When the (010) surface of Nb2V2CN3 in Cm (4.6 Å film) is calculated with PBE, the γ<sub>surf</sub> is 2.38 J m-2.

When an α-Na<sub>2</sub>MgPb(10-10) slab (4.5 Å film) is calculated with LDA, the γ<sub>surf</sub> is 0.60 J m-2.

When an AlGa<sub>2</sub>N<sub>3</sub>(100) slab in Imm2 (6.3 Å film) is calculated with r2SCAN+D4+SOC (remark: doubtful: it includes the strain energy of another functional's geometry), the γ<sub>surf</sub> is 2.39 J m-2.

We ran PBE on a KNa<sub>2</sub>AuO<sub>2</sub>(001) slab in Pnnm (4.0 Å film) and found that its γ<sub>surf</sub> is 0.34 J m-2.

We ran PBEsol on a TaP(110) slab in I4<sub>1</sub>md (7.1 Å film) (remark: doubtful: it includes the strain energy of another functional's geometry) and found that its γ<sub>surf</sub> is 2.63 J m-2.

We ran PET-OMAD-S (machine-learned potential) on the (0001) surface of Mo3TlTe3 in P63/m (9.1 Å film) and found that its γ<sub>surf</sub> is 0.85 J m-2.

We ran LDA on an InBi(11-20) slab in P6<sub>3</sub>/mmc (4.3 Å film) (remark: doubtful: it includes the strain energy of another functional's geometry) and found that its γ<sub>surf</sub> is 0.44 J m-2.

We ran LDA on a β-Ge<sub>3</sub>N<sub>4</sub>(0001) slab (6.1 Å film) and found that its γ<sub>surf</sub> is 2.31 J m-2.